At the r2SCAN+rVV10 level, GaZrSe (Pnma) shows a D_calc of 6.91 g/cm³, a formation energy with respect to competing phases of 214 meV/atom, a cohesive energy (E_coh) of 4.82 eV per atom and a DOS at the Fermi level of 0.39 per eV per atom. At the r²SCAN level, CaNi3Zn2 (P6/mmm) shows a D_calc of 6.60 g/cm³, a formation energy with respect to competing phases of -12 meV/atom, a cohesive energy (E_coh) of 3.42 eV per atom and a DOS at the Fermi level of 0.53 per eV per atom. According to PBE, La3Bi (Pm-3m) has a D_calc of 7.93 g/cm³, a cohesive energy (E_coh) of 4.33 eV per atom and a DOS at the Fermi level of 1.34 per eV per atom. According to r²SCAN, ScMg2 (P4/nmm) has a D_calc of 2.22 g/cm³, a formation energy with respect to competing phases of 7 meV/atom, a cohesive energy (E_coh) of 2.51 eV per atom and a DOS at the Fermi level of 0.53 per eV per atom. According to r2SCAN+rVV10, strontium hexafluorophosphate (Sr(PF6)2) (P-4m2) has a D_calc of 3.07 g/cm³, a formation energy with respect to competing phases of 3 meV/atom and a cohesive energy (E_coh) of 4.46 eV per atom. According to r²SCAN, BaPoO3 (Pna2_1) has a D_calc of 7.44 g/cm³, a formation energy with respect to competing phases of -44 meV/atom and a cohesive energy (E_coh) of 4.52 eV per atom. According to PBE, Cs3Cu8Se6 (C2/m) has a D_calc of 5.82 g/cm³, a formation energy with respect to competing phases of 25 meV/atom, a cohesive energy (E_coh) of 3.17 eV per atom and a DOS at the Fermi level of 0.34 per eV per atom. At the r²SCAN level, Nb3NiSi3 (Immm) shows a D_calc of 6.74 g/cm³, a cohesive energy (E_coh) of 6.12 eV per atom and a DOS at the Fermi level of 0.285 per eV per atom. According to r2SCAN+rVV10, ZrTe2Se (P2_1/m) has a D_calc of 6.31 g/cm³, a formation energy with respect to competing phases of 42 meV/atom, a cohesive energy (E_coh) of 4.39 eV per atom and a DOS at the Fermi level of 0.14 per eV per atom. According to r²SCAN, Hf5Sn3H8 (P4/mmm) has a D_calc of 10.06 g/cm³, a formation energy with respect to competing phases of 35 meV/atom, a cohesive energy (E_coh) of 4.18 eV per atom and a DOS at the Fermi level of 0.20 per eV per atom. According to r²SCAN, NdNiSb2 (P4/nmm) has a D_calc of 7.85 g/cm³, a formation energy with respect to competing phases of 45 meV/atom and a DOS at the Fermi level of 0.59 per eV per atom. At the r2SCAN+rVV10 level, Ba3In2N2 (Cmcm) shows a D_calc of 5.47 g/cm³, a formation energy with respect to competing phases of 61 meV/atom, a cohesive energy (E_coh) of 3.70 eV per atom and a DOS at the Fermi level of 0.61 per eV per atom.